DFT results

When the gas-phase dissociative electron attachment e⁻ + SnMe3(NH2) → SnMe3 + NH2⁻ is calculated with B2GP-PLYP-D3(BJ)//ωB97X-D3(BJ) (remark: not checked against measurements), the thermochemical threshold energy at 0 K is 2.63 eV.